| Formula | Space group | Case | Method | Remark | Result |
|---|---|---|---|---|---|
| Ba0.5Sr0.5MoO4 | I4_1/a, tetragonal | configurationally random alloy | DFT (r2SCAN) | - | mixing energy 6.7 meV/atom; interaction parameter 0.162 eV per shared site; density 4.81 g/cm³; volume above Vegard's law 0.1 % |
| Mg0.625Cr0.375O | Fm-3m, cubic | configurationally random alloy | DFT (r2SCAN) | The cell didn't keep the structure that is given, since it was strained by 7%, so its values are those of a distorted form | mixing energy 12.1 meV/atom; interaction parameter 0.103 eV per shared site; density 4.25 g/cm³; volume above Vegard's law 3.9 % |
| Ti2.25Ta0.75AlC2 | P6_3/mmc, hexagonal | configurationally random alloy | DFT (r2SCAN) | - | mixing energy -27.1 meV/atom; interaction parameter -0.289 eV per shared site; density 6.36 g/cm³; volume above Vegard's law 0.1 % |
| SiS1.778Se0.222 | Ibam, orthorhombic | configurationally random alloy | r²SCAN+rVV10 | - | mixing energy 1.9 meV/atom; interaction parameter 0.028 eV per shared site; density 2.29 g/cm³; volume above Vegard's law 0.3 % |
| Cd0.125Zn0.875GeAs2 | I-42d, tetragonal | configurationally random alloy | r²SCAN+rVV10 | - | mixing energy 4.2 meV/atom; interaction parameter 0.153 eV per shared site; density 5.40 g/cm³; volume above Vegard's law 0.0 % |
| Ti0.25Hf0.75CuSn | P6_3mc, hexagonal | configurationally random alloy | DFT (r2SCAN) | - | mixing energy 2.3 meV/atom; interaction parameter 0.037 eV per shared site; net spin moment 0.00 μB/atom; density 10.08 g/cm³; volume above Vegard's law 0.4 % |
| AgGa0.233Rh0.767O2 | R-3m | random alloy | DFT (r2SCAN) | - | mixing energy -7.0 meV/atom; interaction parameter -0.156 eV per shared site; density 7.76 g/cm³; volume above Vegard's law 0.0 % |
| Ni0.25Pd0.75Si | Pnma, orthorhombic | configurationally random alloy | DFT (r2SCAN) | - | mixing energy 23.1 meV/atom; interaction parameter 0.247 eV per shared site; density 7.22 g/cm³; volume above Vegard's law 0.5 % |